When triclinic TiMoGa₂Ge₂ (titanium molybdenum gallium germanide) in P1, no. 1 is calculated with r²SCAN, the E_hull (compound itself excluded from the hull) is 48 meV/atom and the DOS(EF) is 0.36 per eV per atom.
We ran r²SCAN on monoclinic Sr₇Si₂₁N₃₂ in Pm, no. 6 and found that its E_hull (compound itself excluded from the hull) is 23 meV/atom and its energy of cohesion is 5.74 eV/atom.
We ran r2SCANh on Ag23PbHgO4(PO4)7 in P1 and found that its E_hull (compound itself excluded from the hull) is 50 meV/atom.
When monoclinic Sc₄Zr₂Cu₈Be₁₂Zn₃ in C2/m, no. 12 is calculated with r²SCAN, the E_hull (compound itself excluded from the hull) is 28 meV/atom and the DOS(EF) is 0.34 per eV per atom.